DFT results

Calculations on a free-standing (0001) film of 7 cation layers cut from wurtzite (P63mc) GaN (2×2 cell, with 3 × (OH⁻ added on the positive face and H⁺ added on the negative face), doped with 1 Al for Ga per 35 Å² cell, dopants in the outermost cation layer at the polarization's positive face) with r2SCAN+rVV10 (remark: not checked against measurements) yield a mean change on doping in the bond vectors of cation layer 7 (counted from the polarization's positive face) of 0.00 Å.